Relaxed structures from a DFT study of interstitial Ge at the perfect screw dislocation in Ge (Fd-3m)

They can include metastable forms and reference structures, such as a clean host or a free molecule. Learned potentials proposed many of the starting structures, and made any amorphous part.

The defect in the dipole's cell (Ge577), relaxed in r2SCAN:
577
Lattice="21.2816 -19.7002 2.0054 20.7081 19.7002 -2.014 0 0 16.0607" pbc="T T T"
Ge 30.172 10.246 -1.004
Ge 27.841 9.463 -0.781
Ge 13.867 6.908 -0.666
Ge 13.871 9.369 -0.736
Ge 25.526 6.181 -0.563
Ge 16.19 10.208 -0.588
Ge 23.176 10.286 -0.569
Ge 16.189 12.669 -0.555
Ge 25.488 13.593 -0.611
Ge 18.554 6.138 -0.492
Ge 20.868 6.984 -0.481
Ge 20.859 9.443 -0.526
Ge 23.169 12.748 -0.517
Ge 18.504 13.51 -0.475
Ge 18.586 3.681 -0.345
Ge 18.48 15.969 -0.339
Ge 20.786 16.825 -0.315
Ge 20.719 19.28 -0.058
Ge 14.188 -0.476 0.046
Ge 27.912 -0.388 0.037
Ge 16.445 0.377 -0.037
Ge 33.998 0.388 -0.039
Ge 40.814 0.407 -0.002
Ge 5.842 0.473 0.084
Ge 25.749 -3.662 0.407
Ge 14.114 -2.94 0.373
Ge 5.717 2.922 0.372
Ge 36.095 3.647 0.414
Ge 28.067 -2.815 0.567
Ge 33.778 2.813 0.56
Ge 8.05 3.672 0.628
Ge 11.825 -6.299 0.747
Ge 11.836 -3.878 0.667
Ge 30.068 0.556 0.689
Ge 8.048 6.152 0.73
Ge 30.468 -6.965 0.87
Ge 31.344 6.968 0.882
Ge 10.363 9.419 1.006
Ge 31.357 9.43 0.953
Ge 9.472 -6.991 1.083
Ge 10.363 6.952 1.088
Ge 32.789 -6.173 1.218
Ge 28.989 6.28 1.221
Ge 12.701 10.19 1.229
Ge 32.787 -3.693 1.323
Ge 28.976 3.861 1.313
Ge 26.676 10.291 1.274
Ge 26.675 12.759 1.34
Ge 7.067 -2.774 1.437
Ge 12.754 2.798 1.402
Ge 15.054 6.102 1.387
Ge 17.365 9.401 1.436
Ge 24.351 9.47 1.419
Ge 15.02 13.483 1.444
Ge 15.073 3.642 1.544
Ge 22.039 6.169 1.535
Ge 17.372 6.942 1.488
Ge 24.356 7.008 1.452
Ge 19.682 10.244 1.48
Ge 19.674 12.702 1.524
Ge 21.986 13.548 1.515
Ge 4.753 -3.639 1.559
Ge 35.118 -2.929 1.591
Ge 26.702 2.913 1.603
Ge 10.757 -0.569 1.673
Ge 19.757 2.857 1.699
Ge 22.063 3.709 1.674
Ge 21.956 16.005 1.659
Ge 26.63 0.445 1.929
Ge 17.53 -0.455 2.034
Ge 35.08 -0.48 1.951
Ge 24.369 -0.398 2.003
Ge 2.294 0.441 1.986
Ge 12.973 0.369 1.962
Ge 19.826 0.403 1.979
Ge 37.372 0.381 2.017
Ge 6.979 -0.34 2.113
Ge 20.044 -16.838 2.275
Ge 22.349 -15.982 2.296
Ge 22.234 -3.699 2.303
Ge 17.592 -2.912 2.276
Ge 24.539 -2.844 2.346
Ge 22.323 -13.524 2.433
Ge 19.955 -6.999 2.439
Ge 22.269 -6.156 2.448
Ge 15.285 -3.757 2.382
Ge 37.276 2.831 2.365
Ge 4.547 3.742 2.386
Ge 17.666 -12.757 2.479
Ge 24.638 -12.683 2.509
Ge 17.652 -10.298 2.529
Ge 24.635 -10.222 2.543
Ge 19.969 -9.457 2.483
Ge 15.299 -6.214 2.523
Ge 15.347 -13.591 2.576
Ge 26.956 -6.917 2.618
Ge 10.626 -2.894 2.613
Ge 12.984 -9.499 2.737
Ge 26.952 -9.376 2.683
Ge 12.987 -7.048 2.741
Ge 29.305 -3.64 2.692
Ge 32.539 3.666 2.695
Ge 29.294 -6.117 2.812
Ge 9.203 3.006 2.761
Ge 32.541 6.13 2.815
Ge 9.107 0.597 3.047
Ge 30.173 10.27 3.018
Ge 33.991 -7.056 3.225
Ge 8.3 -6.13 3.161
Ge 30.008 0.671 3.188
Ge 11.552 6.111 3.166
Ge 8.317 -3.655 3.282
Ge 31.619 -2.868 3.329
Ge 30.175 3.082 3.281
Ge 11.555 3.641 3.313
Ge 27.828 7.049 3.279
Ge 13.876 9.379 3.28
Ge 27.836 9.5 3.268
Ge 13.879 6.919 3.354
Ge 16.195 10.21 3.428
Ge 23.173 10.279 3.442
Ge 25.486 13.578 3.392
Ge 18.546 6.131 3.522
Ge 25.516 6.205 3.462
Ge 20.863 6.977 3.532
Ge 20.855 9.436 3.487
Ge 16.192 12.669 3.46
Ge 23.167 12.739 3.493
Ge 18.506 13.513 3.541
Ge 36.291 -3.758 3.591
Ge 3.55 -2.836 3.628
Ge 16.263 2.819 3.616
Ge 25.525 3.746 3.593
Ge 38.6 -2.911 3.696
Ge 23.222 2.897 3.709
Ge 18.575 3.672 3.668
Ge 18.485 15.972 3.679
Ge 20.788 16.826 3.705
Ge 27.889 -0.334 3.95
Ge 38.576 -0.454 3.962
Ge 3.385 -0.392 3.981
Ge 20.983 -0.421 4.016
Ge 16.306 0.373 3.989
Ge 23.257 0.443 3.984
Ge 33.976 0.386 4.029
Ge 40.866 0.405 4.003
Ge 20.723 19.28 3.993
Ge 13.988 -0.49 4.099
Ge 5.642 0.46 4.063
Ge 23.525 -16.806 4.276
Ge 18.876 -16.021 4.323
Ge 18.76 -3.732 4.302
Ge 21.063 -2.876 4.276
Ge 31.762 -0.561 4.325
Ge 18.788 -6.189 4.439
Ge 25.738 -3.639 4.423
Ge 14.113 -2.938 4.388
Ge 5.715 2.922 4.389
Ge 36.081 3.652 4.434
Ge 18.841 -13.562 4.464
Ge 25.81 -13.501 4.519
Ge 21.156 -12.717 4.453
Ge 21.143 -10.257 4.494
Ge 23.462 -9.415 4.535
Ge 16.475 -7.028 4.518
Ge 23.451 -6.953 4.482
Ge 28.053 -2.777 4.548
Ge 14.167 -12.779 4.631
Ge 16.481 -9.486 4.553
Ge 25.77 -6.107 4.579
Ge 11.78 -3.687 4.644
Ge 33.762 2.813 4.584
Ge 28.131 -12.686 4.692
Ge 14.165 -10.326 4.696
Ge 28.131 -10.228 4.706
Ge 11.782 -6.166 4.748
Ge 7.994 3.859 4.682
Ge 8.003 6.278 4.76
Ge 30.468 -6.985 4.883
Ge 31.349 6.969 4.892
Ge 30.46 -9.447 4.959
Ge 10.367 9.424 5.019
Ge 31.355 9.432 4.966
Ge 9.467 -6.965 5.11
Ge 10.358 6.965 5.095
Ge 32.824 -6.294 5.208
Ge 32.833 -3.869 5.266
Ge 29.012 6.227 5.251
Ge 12.705 10.183 5.257
Ge 26.656 10.325 5.301
Ge 7.077 -2.816 5.419
Ge 28.997 3.779 5.351
Ge 15.052 6.091 5.409
Ge 24.341 9.479 5.438
Ge 26.657 12.778 5.367
Ge 12.766 2.76 5.451
Ge 17.372 6.936 5.507
Ge 24.342 7.022 5.472
Ge 17.366 9.398 5.452
Ge 19.685 10.242 5.497
Ge 19.678 12.702 5.539
Ge 15.023 13.48 5.459
Ge 21.995 13.549 5.53
Ge 4.759 -3.661 5.561
Ge 35.113 -2.936 5.595
Ge 26.689 2.937 5.611
Ge 15.082 3.624 5.57
Ge 22.031 6.175 5.552
Ge 9.074 0.551 5.688
Ge 19.749 2.861 5.715
Ge 22.053 3.717 5.693
Ge 21.967 16.009 5.674
Ge 35.184 -0.472 5.942
Ge 26.725 0.483 5.925
Ge 17.533 -0.455 6.003
Ge 6.859 -0.387 5.978
Ge 24.438 -0.384 6.012
Ge 19.815 0.406 5.974
Ge 37.448 0.376 6.012
Ge 12.854 0.326 6.128
Ge 2.308 0.437 6.058
Ge 20.057 -16.842 6.289
Ge 22.361 -15.991 6.31
Ge 22.237 -3.689 6.321
Ge 17.586 -2.909 6.284
Ge 22.331 -13.532 6.448
Ge 15.283 -3.758 6.402
Ge 24.544 -2.832 6.369
Ge 37.286 2.821 6.366
Ge 4.546 3.741 6.401
Ge 17.663 -12.751 6.497
Ge 24.645 -12.69 6.525
Ge 17.653 -10.292 6.546
Ge 19.97 -9.452 6.502
Ge 19.958 -6.993 6.458
Ge 15.302 -6.215 6.531
Ge 22.272 -6.148 6.465
Ge 15.344 -13.588 6.599
Ge 24.633 -10.232 6.557
Ge 26.947 -6.953 6.624
Ge 9.204 2.875 6.629
Ge 12.979 -9.489 6.722
Ge 26.959 -9.418 6.69
Ge 12.98 -7.031 6.706
Ge 29.262 -3.67 6.671
Ge 32.51 3.648 6.707
Ge 29.272 -6.141 6.816
Ge 10.629 -3.02 6.778
Ge 32.526 6.121 6.831
Ge 31.734 -0.629 6.915
Ge 30.171 10.261 7.032
Ge 10.726 -0.611 7.063
Ge 8.279 -6.124 7.189
Ge 31.618 -3.04 7.189
Ge 11.531 6.109 7.174
Ge 33.998 -7.072 7.256
Ge 8.278 -3.655 7.332
Ge 30.172 2.947 7.316
Ge 11.514 3.636 7.296
Ge 27.819 7.065 7.268
Ge 13.873 9.366 7.302
Ge 27.831 9.506 7.268
Ge 13.868 6.907 7.369
Ge 16.191 10.206 7.443
Ge 25.49 13.591 7.428
Ge 18.555 6.139 7.543
Ge 25.512 6.215 7.471
Ge 20.859 9.444 7.508
Ge 23.176 10.288 7.465
Ge 16.19 12.667 7.475
Ge 23.169 12.749 7.517
Ge 36.295 -3.761 7.589
Ge 3.572 -2.842 7.637
Ge 16.282 2.826 7.645
Ge 25.524 3.763 7.61
Ge 20.869 6.985 7.555
Ge 18.505 13.509 7.556
Ge 38.598 -2.912 7.711
Ge 23.223 2.9 7.72
Ge 18.586 3.682 7.692
Ge 18.482 15.967 7.692
Ge 20.787 16.823 7.717
Ge 33.845 0.317 7.899
Ge 38.558 -0.459 7.993
Ge 3.53 -0.393 8.012
Ge 20.966 -0.418 8.023
Ge 27.779 -0.38 8.013
Ge 16.447 0.381 8
Ge 23.261 0.444 7.981
Ge 40.833 0.406 8.028
Ge 20.721 19.278 7.978
Ge 14.19 -0.473 8.08
Ge 5.846 0.472 8.117
Ge 29.986 0.6 8.06
Ge 23.522 -16.805 8.304
Ge 18.88 -16.02 8.331
Ge 18.754 -3.724 8.315
Ge 21.059 -2.872 8.291
Ge 25.737 -3.661 8.434
Ge 14.116 -2.936 8.405
Ge 5.718 2.921 8.404
Ge 36.071 3.622 8.429
Ge 18.844 -13.562 8.475
Ge 25.812 -13.502 8.545
Ge 21.157 -12.719 8.463
Ge 21.144 -10.261 8.507
Ge 23.461 -9.419 8.548
Ge 16.467 -7.028 8.536
Ge 23.449 -6.96 8.497
Ge 18.781 -6.184 8.455
Ge 14.15 -12.77 8.646
Ge 16.475 -9.487 8.57
Ge 25.768 -6.124 8.588
Ge 28.05 -2.809 8.568
Ge 33.754 2.755 8.554
Ge 14.148 -10.302 8.707
Ge 11.838 -3.873 8.699
Ge 8.051 3.672 8.659
Ge 28.125 -12.668 8.76
Ge 28.126 -10.216 8.751
Ge 11.827 -6.292 8.779
Ge 8.048 6.151 8.761
Ge 30.463 -6.983 8.891
Ge 31.352 6.975 8.91
Ge 30.462 -9.447 8.975
Ge 10.361 9.42 9.036
Ge 31.36 9.435 8.983
Ge 9.473 -6.98 9.117
Ge 10.363 6.953 9.118
Ge 32.805 -6.247 9.207
Ge 32.826 -3.803 9.237
Ge 28.998 6.286 9.242
Ge 28.992 3.868 9.32
Ge 12.696 10.198 9.266
Ge 26.675 10.296 9.33
Ge 12.754 2.8 9.434
Ge 15.052 6.108 9.425
Ge 26.675 12.763 9.386
Ge 7.067 -2.774 9.471
Ge 17.372 6.944 9.522
Ge 24.353 7.019 9.495
Ge 17.363 9.404 9.47
Ge 24.348 9.477 9.458
Ge 19.68 10.245 9.514
Ge 15.015 13.483 9.472
Ge 21.984 13.547 9.549
Ge 4.753 -3.641 9.595
Ge 35.117 -2.945 9.595
Ge 26.708 2.94 9.605
Ge 15.072 3.646 9.58
Ge 22.04 6.171 9.572
Ge 19.67 12.703 9.558
Ge 10.756 -0.566 9.705
Ge 19.761 2.859 9.736
Ge 22.066 3.712 9.716
Ge 21.953 16.004 9.694
Ge 35.036 -0.489 9.9
Ge 24.401 -0.38 10.034
Ge 2.295 0.439 10.02
Ge 12.972 0.371 9.994
Ge 19.831 0.405 10.023
Ge 37.342 0.368 10.001
Ge 26.667 0.493 9.993
Ge 17.534 -0.453 10.072
Ge 6.98 -0.339 10.147
Ge 20.046 -16.84 10.307
Ge 22.35 -15.984 10.328
Ge 22.236 -3.692 10.334
Ge 17.594 -2.91 10.31
Ge 15.287 -3.755 10.414
Ge 24.541 -2.83 10.374
Ge 37.257 2.817 10.383
Ge 4.548 3.742 10.418
Ge 22.322 -13.526 10.464
Ge 17.657 -12.765 10.507
Ge 24.636 -12.686 10.54
Ge 19.967 -9.459 10.514
Ge 19.957 -6.998 10.469
Ge 22.272 -6.151 10.479
Ge 15.336 -13.608 10.599
Ge 17.649 -10.303 10.559
Ge 24.632 -10.227 10.573
Ge 26.948 -6.93 10.643
Ge 15.301 -6.212 10.554
Ge 10.627 -2.892 10.646
Ge 30.163 0.595 10.572
Ge 26.948 -9.386 10.711
Ge 29.285 -3.67 10.693
Ge 32.552 3.642 10.682
Ge 12.986 -9.495 10.767
Ge 12.989 -7.045 10.773
Ge 29.283 -6.138 10.831
Ge 9.203 3.008 10.793
Ge 32.546 6.11 10.836
Ge 9.107 0.598 11.08
Ge 30.177 10.26 11.052
Ge 8.3 -6.128 11.198
Ge 31.649 -3.037 11.199
Ge 30.22 2.95 11.202
Ge 11.55 6.116 11.198
Ge 33.98 -7.046 11.263
Ge 8.317 -3.654 11.316
Ge 11.554 3.645 11.344
Ge 27.853 6.999 11.327
Ge 13.866 9.399 11.323
Ge 27.849 9.467 11.31
Ge 13.874 6.933 11.39
Ge 25.483 13.582 11.43
Ge 25.524 6.2 11.495
Ge 20.854 9.438 11.521
Ge 16.191 10.217 11.46
Ge 23.171 10.28 11.48
Ge 16.183 12.676 11.493
Ge 23.165 12.74 11.529
Ge 36.283 -3.758 11.609
Ge 16.263 2.819 11.648
Ge 25.548 3.744 11.621
Ge 18.546 6.132 11.555
Ge 20.861 6.978 11.566
Ge 18.498 13.518 11.573
Ge 38.59 -2.911 11.721
Ge 3.548 -2.836 11.663
Ge 31.831 -0.679 11.724
Ge 23.242 2.892 11.742
Ge 18.575 3.672 11.701
Ge 18.472 15.977 11.711
Ge 20.778 16.828 11.737
Ge 28.113 -0.309 11.939
Ge 38.536 -0.453 11.975
Ge 3.384 -0.392 12.016
Ge 16.304 0.372 12.022
Ge 23.293 0.437 12.026
Ge 33.979 0.373 12.011
Ge 40.839 0.402 12.027
Ge 20.703 19.282 12.02
Ge 13.986 -0.49 12.131
Ge 21.008 -0.421 12.054
Ge 5.641 0.461 12.096
Ge 23.525 -16.807 12.308
Ge 18.862 -16.028 12.349
Ge 18.765 -3.732 12.334
Ge 21.07 -2.876 12.311
Ge 25.752 -3.631 12.439
Ge 14.112 -2.939 12.419
Ge 5.716 2.924 12.421
Ge 18.834 -13.568 12.493
Ge 21.151 -12.719 12.482
Ge 21.142 -10.258 12.524
Ge 16.476 -7.03 12.549
Ge 23.456 -6.95 12.513
Ge 18.79 -6.19 12.47
Ge 36.059 3.631 12.461
Ge 25.81 -13.501 12.55
Ge 16.48 -9.49 12.583
Ge 23.462 -9.414 12.565
Ge 25.777 -6.102 12.606
Ge 28.087 -2.773 12.577
Ge 33.73 2.793 12.604
Ge 14.166 -12.788 12.656
Ge 28.131 -12.684 12.724
Ge 14.165 -10.333 12.724
Ge 28.131 -10.225 12.736
Ge 11.78 -3.689 12.675
Ge 7.994 3.862 12.714
Ge 11.782 -6.17 12.78
Ge 8.003 6.283 12.792
Ge 30.464 -6.978 12.914
Ge 31.356 6.932 12.918
Ge 30.461 -9.44 12.988
Ge 31.355 9.404 12.994
Ge 9.468 -6.971 13.143
Ge 10.357 6.973 13.127
Ge 10.364 9.436 13.052
Ge 32.809 -6.248 13.246
Ge 32.81 -3.807 13.293
Ge 29.055 6.085 13.272
Ge 12.692 10.222 13.299
Ge 26.661 10.31 13.33
Ge 29.075 3.574 13.39
Ge 15.05 6.092 13.438
Ge 26.659 12.768 13.397
Ge 7.076 -2.815 13.451
Ge 12.764 2.76 13.481
Ge 17.369 6.938 13.537
Ge 24.35 7.008 13.506
Ge 17.363 9.401 13.482
Ge 24.345 9.469 13.471
Ge 19.682 10.244 13.527
Ge 15.015 13.49 13.496
Ge 4.757 -3.659 13.596
Ge 35.108 -2.941 13.622
Ge 30.326 -0.553 13.604
Ge 26.715 2.891 13.629
Ge 15.08 3.624 13.598
Ge 22.035 6.17 13.582
Ge 19.675 12.705 13.569
Ge 21.991 13.552 13.56
Ge 9.073 0.552 13.72
Ge 19.755 2.858 13.743
Ge 22.062 3.712 13.721
Ge 21.963 16.012 13.703
Ge 26.834 0.442 13.947
Ge 17.536 -0.459 14.03
Ge 35.139 -0.484 13.964
Ge 6.859 -0.386 14.01
Ge 24.507 -0.391 14.049
Ge 19.819 0.402 14.001
Ge 37.412 0.374 14.038
Ge 2.294 0.439 14.087
Ge 12.851 0.325 14.158
Ge 20.047 -16.844 14.315
Ge 22.353 -15.993 14.338
Ge 17.586 -2.914 14.314
Ge 15.282 -3.763 14.432
Ge 22.249 -3.692 14.352
Ge 24.56 -2.839 14.397
Ge 37.274 2.821 14.396
Ge 4.544 3.743 14.43
Ge 22.329 -13.533 14.476
Ge 17.654 -12.761 14.526
Ge 19.967 -9.456 14.532
Ge 19.959 -6.997 14.489
Ge 22.274 -6.151 14.497
Ge 15.334 -13.605 14.627
Ge 24.644 -12.689 14.554
Ge 17.648 -10.3 14.576
Ge 24.635 -10.23 14.587
Ge 15.299 -6.222 14.56
Ge 26.96 -9.412 14.72
Ge 12.977 -7.042 14.736
Ge 26.952 -6.945 14.654
Ge 29.271 -3.653 14.713
Ge 9.204 2.876 14.659
Ge 12.977 -9.505 14.751
Ge 10.627 -3.022 14.807
Ge 32.493 3.608 14.759
Ge 29.28 -6.13 14.852
Ge 32.52 6.093 14.869
Ge 10.724 -0.612 15.093
Ge 8.279 -6.128 15.219
Ge 11.53 6.111 15.204
Ge 33.974 -7.017 15.309
Ge 31.619 -2.975 15.255
Ge 11.513 3.637 15.326
Ge 27.842 7.005 15.27
Ge 8.277 -3.658 15.362
Ge 31.809 -0.513 15.517
Ge 30.206 2.791 15.483
Ge 36.278 -3.753 15.632
Ge 25.544 3.721 15.638
Ge 38.585 -2.908 15.747
Ge 3.568 -2.837 15.666
Ge 16.282 2.822 15.67
Ge 23.23 2.888 15.746
Ge 38.53 -0.454 16.028
Ge 3.524 -0.389 16.038
Ge 20.973 -0.424 16.044
Ge 23.272 0.432 15.997
Ge 23.518 -16.803 16.332
Ge 18.755 -3.728 16.344
Ge 21.062 -2.878 16.319
Ge 18.872 -16.023 16.36
Ge 18.84 -13.564 16.504
Ge 21.155 -12.72 16.492
Ge 21.144 -10.262 16.537
Ge 23.452 -6.96 16.528
Ge 18.779 -6.188 16.484
Ge 25.813 -13.498 16.574
Ge 16.471 -9.494 16.6
Ge 23.461 -9.419 16.578
Ge 16.464 -7.033 16.565
Ge 25.772 -6.123 16.621
Ge 14.145 -12.786 16.679
Ge 14.143 -10.314 16.738
Ge 28.125 -12.661 16.79
Ge 28.128 -10.206 16.783
Ge 30.465 -9.433 17.011
